HSE06 run on AlBiO6Te in P-31c finished: computed band gap = 3.76 eV
optB86b-vdW run on 1T-ZrSe2 in P-3m1 finished: volume = 25.1 Å³ per atom
r²SCAN run on Hf3ZrO8 in P-42m finished: volume = 11.1 Å³ per atom
r2SCAN+rVV10 run on BiISr2 in R-3m finished: density = 5.27 g/cm³, energy above competing phases = 14 meV/atom, cohesive energy = 3.44 eV/atom